Computed values

Crystal; Space group; System; Theory; Remark; Energy of substitution [eV]
Ir2MoMg; P4/mmm; Fe_Mo, substitution level 1/8; DFT-PBEsol; -; 0.73
Nb2AlC MAX phase; P63/mmc; Au substituting for Al, 1 in 8; PET-OMat-S (machine-learned potential); -; 0.42
WZr3HfC5; R3m; Ta_Hf, substitution level 1/4; DFT-PBEsol; doubtful: the cells may differ in a second way, such as a distortion that only some of them made, so their differences needn't come from the stated change; 0.52
IrSn; P-3m1; Ti substituting for Sn, 1 in 18; r2SCAN+rVV10; -; -0.23
In2Zn2S5; R3m; Ga_Zn (site 1 of 2), substitution level 1/8; DFT (LDA); doubtful: it includes the strain energy of another functional's geometry; 1.27
Zr5CoPb3; P63/mcm; Al substituting for Co, 1 in 4; DFT (LDA); doubtful: it includes the strain energy of another functional's geometry; -0.52
NbS; P3m1; Ga substituting for Nb, 1 in 18; DFT (r2SCAN); -; 2.37
ScAsTe; P4/nmm; Si_As, substitution level 1/8; hybrid DFT (HSE06); doubtful; 0.76